Calculated properties

intermetallic Sr2PtCu (P2_1/m) by r2SCAN → average Bader charge of Sr 1.30 e, average Bader charge of Pt -1.78 e, average Bader charge of Cu -0.81 e
Ce2PH2I (P-3m1) by HSE06 → calculated min. direct gap 1.74 eV
C1 La1 N1 Rh1 (P4/nmm) by r2SCAN → average Bader charge of La 1.67 e, average Bader charge of Rh -0.03 e, average Bader charge of C -0.01 e, average Bader charge of N -1.63 e
Bi2 Sb2 Se3 Te3 (R3m) by r2SCAN+rVV10 → ∂E_g/∂p -84.9 meV/GPa, calculated dE_g/d ln V 2.48 eV, calculated change in the smallest direct energy gap per unit volumetric strain 2.48 eV, B 29.2 GPa
AgZn2In2 (P4/mbm) by r2SCAN → V_zz at the Ag nucleus 4.90 ×10²¹ V/m², EFG asymmetry (Ag) 0.00, V_zz at the Zn nucleus 1.36 ×10²¹ V/m², EFG asymmetry (Zn) 0.32, modulus of the zinc nuclear quadrupole coupling e²Qq/h 4.03 MHz, highest zero-field quadrupole resonance frequency of the Zn nuclei 1.18 MHz
calcium copper silicide (Ca3Cu4Si2) (C2/m) by r2SCAN → mean Ca Bader volume 14.4 Å^3, mean Cu Bader volume 21.0 Å^3, mean Si Bader volume 24.0 Å^3
intermetallic Sr8Rh2Pd (P-1) by r2SCAN → shear modulus of elasticity 9.4 GPa, elastic modulus 24.2 GPa, Poisson's ratio ν 0.28, density 3.80 g/cm^3, B 17.5 GPa, elastic anisotropy (universal index) 0.56
CeScO3Cl (C2/m) by r2SCAN shifted to the HSE06 gap → 589 nm refractive index along an indicatrix axis inclined at 15° to a 2.09, index of refraction at 589 nm for light polarized 34° from the c-axis 2.17, index of refraction for b-polarized light (589 nm) 2.21